First-principles data

cadmium oxide (space group Fm-3m), (111)-plane biaxial strain: +0.75% by SevenNet-0 (machine-learned potential) -> softest optical mode frequency at q = 0 (negative if unstable) 228.0 1/cm